Calculated properties

solute F at the Σ11 (332) [1$\bar{1}$0] symmetric tilt boundary of a bcc Mo bicrystal, interstitial solute, N/A = 4.3 nm⁻²
functional: r2SCAN meta-GGA
shortest F-Mo contact: 2.16 Å
QTAIM (Bader) atomic charge of the F solute: -0.82 e
expansion normal to the boundary relative to the clean boundary: 0.28 Å